Simulation summary

We ran r²SCAN on Al4Fe3Tc2 (#164) and found that its energy of the cheapest swap of two unlike atoms is -0.24 eV.

When As4CdIn4Se (#160) is calculated with r²SCAN+rVV10, the energy of the cheapest swap of two unlike atoms is 0.24 eV.

When AlSb (F-43m) is calculated with r²SCAN, the energy of the cheapest swap of two unlike atoms is 2.63 eV.

When IrMn3 (#194) is calculated with r²SCAN, the energy of the cheapest swap of two unlike atoms is 0.64 eV.

When Ge6Mn6U (#191) (elements: metals) is calculated with r²SCAN, the energy of the cheapest swap of two unlike atoms is 1.75 eV.

When Fe2Ir (#139) (elements: metals) is calculated with r²SCAN, the energy of the cheapest swap of two unlike atoms is 0.69 eV.

We ran r²SCAN+rVV10 on LaPdSr (#63) and found that its energy of the cheapest swap of two unlike atoms is 0.80 eV.

We ran r²SCAN+rVV10 on Ag3BiTe4 (#12) and found that its energy of the cheapest swap of two unlike atoms is 0.33 eV.

When ordered Mg0.5Hg0.5Se (#122) (elements: metals) is calculated with r²SCAN+rVV10, the energy of the cheapest swap of two unlike atoms is -0.01 eV.

We ran r²SCAN+rVV10 on CaSc2Te4 (#10) and found that its energy of the cheapest swap of two unlike atoms is 0.73 eV.

We ran r²SCAN on Tb2Ni2In (Cmmm) and found that its energy of the cheapest swap of two unlike atoms is 2.18 eV.

We ran r²SCAN on DyGe2Mn2 (#139) and found that its energy of the cheapest swap of two unlike atoms is 2.38 eV.

We ran r²SCAN on PtSnTe (#29) and found that its energy of the cheapest swap of two unlike atoms is 0.68 eV.

When BFe2Si2Y2 (#12) is calculated with r²SCAN, the energy of the cheapest swap of two unlike atoms is 2.10 eV.

When stannite-type Cu2GeS4Zn (elements: metals) is calculated with r²SCANh, the energy of the cheapest swap of two unlike atoms is 0.22 eV.

We ran r²SCAN+rVV10 on AlCuSe4Zn2 (#82) (elements: metals) and found that its energy of the cheapest swap of two unlike atoms is 0.24 eV.